Simulation summary

PBEsol on HSE06 geometries run on diamond cubic Si (Fd-3m), (Au_Si–O_i) defect complex, charge 0, spin 1/2, about Cs symmetry, nucleus: Si with 1 O at 1.62 Å, 2 Si at 2.33 Å and 1 Au at 2.42 Å, 3.99 Å from the atom with the most spin (remark: the isotropic part lacks core polarization) finished: Si-29 contact hyperfine constant = 6.78 MHz, ²⁹Si dipolar hyperfine coupling T (A∥ = a_iso + 2T) = 0.71 MHz
r2SCAN on HSE06 geometries run on α-quartz SiO2 (P3_221), (Al_Si–N_O) defect complex, charge +1, spin 1/2, about C1 symmetry, nucleus: Si with 3 O at 1.59 to 1.63 Å and 1 N at 1.82 Å, 1.82 Å from the atom with the most spin (remark: the isotropic part lacks core polarization) finished: Si-29 contact hyperfine constant = 22.0 MHz, ²⁹Si dipolar hyperfine coupling T (A∥ = a_iso + 2T) = -1.07 MHz
PBEsol on HSE06 geometries run on β-Si3N4, Mn_Si, charge +1, spin 1, about Cs symmetry, nucleus: Si with 4 N at 1.72 to 1.77 Å, 3.11 Å from the atom with the most spin, mean of 2 alike (remark: the isotropic part lacks core polarization) finished: Si-29 contact hyperfine constant = -7.62 MHz, ²⁹Si dipolar hyperfine coupling T (A∥ = a_iso + 2T) = -1.05 MHz
DD-PBE0 on HSE06 geometries run on 4H-SiC, (Al_Si–V_C) defect complex, 4H polytype, charge 0, spin 1/2, on the hexagonal site of C and the quasi-cubic site of Si, about Cs symmetry, nucleus: Si with 4 C at 1.88 Å, 3.01 Å from the atom with the most spin (remark: the isotropic part lacks core polarization) finished: Si-29 contact hyperfine constant = -26.9 MHz, ²⁹Si dipolar hyperfine coupling T (A∥ = a_iso + 2T) = -2.61 MHz